1. rock-salt strontium oxide, vanadium-on-strontium substitution, 1 of 16 replaced: PBEsol+U net magnetic moment of the simulation cell (spin only) 3 μB, max. atomic spin moment ms 2.389 μB
2. bismuth germanate in I-43d, indium-on-germanium substitution (In_Ge), 1 of 6 replaced: r2SCAN+D3(BJ)-ATM net magnetic moment of the simulation cell (spin only) 1 μB, max. atomic spin moment ms 0.066 μB
3. TaFeRa2O6 in Fm-3m, neutral oxygen-site vacancy (V_O), 40-atom host supercell: r²SCAN (remark: not the ground state) net magnetic moment of the simulation cell (spin only) 18 μB, max. atomic spin moment ms 4.002 μB
4. α-nickel molybdate, manganese-on-nickel substitution (Mn_Ni) (site 1 of 2), 1 of 4 replaced: GGA-PBEsol (remark: doubtful: the moment doesn't fit the electron count, so bands are partly filled on this k-mesh) net magnetic moment of the simulation cell (spin only) 10.77 μB, max. atomic spin moment ms 4.053 μB
5. Mg2HgZn2Se5 in Cm, neutral Zn vacancy (site 1 of 2), 30-atom cell: r²SCAN (remark: doubtful: the moment doesn't fit the electron count, so bands are partly filled on this k-mesh) net magnetic moment of the simulation cell (spin only) 1.556 μB, max. atomic spin moment ms 0.251 μB
6. KNaPdS2 in Cmc21, neutral Pd vacancy, 50-atom cell: GGA-PBEsol (remark: doubtful: the moment doesn't fit the electron count, so bands are partly filled on this k-mesh) net magnetic moment of the simulation cell (spin only) 1.878 μB, max. atomic spin moment ms 0.162 μB
7. Ta2Mn2O7 in C2/m, phosphorus-on-tantalum substitution (P_Ta), 1 of 6 replaced: r²SCAN (remark: not the ground state) net magnetic moment of the simulation cell (spin only) 30 μB, max. atomic spin moment ms 4.390 μB
8. CrLaP2O8 in P-3, neutral oxygen-site vacancy (V_O) (3-fold site), 36-atom host supercell: r²SCAN net magnetic moment of the simulation cell (spin only) 9 μB, max. atomic spin moment ms 2.564 μB
9. fergusonite YNbO4 in C2/c, Ru substituting for Y, 1 in 4: TM net magnetic moment of the simulation cell (spin only) 5 μB, max. atomic spin moment ms 3.730 μB
10. AuCuCs2Cl6 in I4/mmm, selenium-on-chlorine substitution (Se_Cl) (next to 1 Au), 1 of 18 replaced: AM05+U net magnetic moment of the simulation cell (spin only) 1 μB, max. atomic spin moment ms 0.466 μB
11. KClF2 in R-3m, selenium-on-chlorine substitution (Se_Cl), 1 of 8 replaced: AM05 net magnetic moment of the simulation cell (spin only) 1 μB, max. atomic spin moment ms 0.804 μB
12. ordered HfS1.5Se0.5 in P3m1, arsenic-on-sulfur substitution (As_S) (site 1 of 3), 1 of 12 replaced: r2SCAN+D3(BJ) (remark: doubtful) net magnetic moment of the simulation cell (spin only) 0.312 μB, max. atomic spin moment ms 0.084 μB
13. Sc4C3 in I-43d, lead-on-scandium substitution (Pb_Sc), 1 of 16 replaced: GGA-PBEsol (remark: doubtful: the moment doesn't fit the electron count, so bands are partly filled on this k-mesh) net magnetic moment of the simulation cell (spin only) 0.680 μB, max. atomic spin moment ms 0.043 μB
14. low-pressure magnesium boron nitride, chromium-on-magnesium substitution (Cr_Mg) (4-fold site), 1 of 18 replaced: r2SCAN+rVV10 net magnetic moment of the simulation cell (spin only) 4 μB, max. atomic spin moment ms 3.041 μB
15. Mg2MnCl6, neutral Mg-on-Cl antisite (next to 2 Mg and 1 Mn) in a sheet, 27-atom cell: r²SCAN net magnetic moment of the simulation cell (spin only) 16 μB, max. atomic spin moment ms 4.656 μB
16. SrB2S4 in R-3, As substituting for S (2-fold site), 1 in 24: GGA-PBEsol net magnetic moment of the simulation cell (spin only) 1 μB, max. atomic spin moment ms 0.193 μB
17. AlRuNbMg in F-43m, neutral ruthenium-on-aluminum antisite (Ru_Al), 32-atom host supercell: GGA-PBEsol (remark: doubtful: the moment doesn't fit the electron count, so bands are partly filled on this k-mesh) net magnetic moment of the simulation cell (spin only) 4.108 μB, max. atomic spin moment ms 1.503 μB
18. BaIrO5 in P-1, Ni substituting for Ir, 1 in 4: HSEsol net magnetic moment of the simulation cell (spin only) 3 μB, max. atomic spin moment ms 0.883 μB
19. Ba2CoReO6 in Fm-3m, Cd substituting for Co, 1 in 4: PBEsol+U (remark: not the ground state) net magnetic moment of the simulation cell (spin only) 7 μB, max. atomic spin moment ms 2.277 μB
20. Cd5MgSe4Te2 in P3m1, bismuth-on-selenium substitution (Bi_Se) (site 3 of 4), 1 of 12 replaced: OFR2 (remark: doubtful: the moment doesn't fit the electron count, so bands are partly filled on this k-mesh) net magnetic moment of the simulation cell (spin only) 0.531 μB, max. atomic spin moment ms 0.126 μB
21. germanium monosulfide, aluminum-on-germanium substitution (Al_Ge) in a sheet, 1 of 16 replaced: GGA-PBEsol net magnetic moment of the simulation cell (spin only) 1 μB, max. atomic spin moment ms 0.170 μB
22. PtCeSi in I41md, arsenic-on-silicon substitution (As_Si), 25% As-doped: r²SCAN net magnetic moment of the simulation cell (spin only) 2.512 μB, max. atomic spin moment ms 0.543 μB
23. ordered Mg0.5Zn0.5O in P2/m, neutral fluorine interstitial defect (F_i), 32-atom host supercell: r²SCAN (remark: doubtful) net magnetic moment of the simulation cell (spin only) 0.500 μB, max. atomic spin moment ms 0.223 μB
24. delafossite CuYO2 in R-3m, calcium-on-yttrium substitution (Ca_Y), 1 of 7 replaced: GGA-PBEsol (remark: doubtful: the moment doesn't fit the electron count, so bands are partly filled on this k-mesh) net magnetic moment of the simulation cell (spin only) 0.549 μB, max. atomic spin moment ms 0.057 μB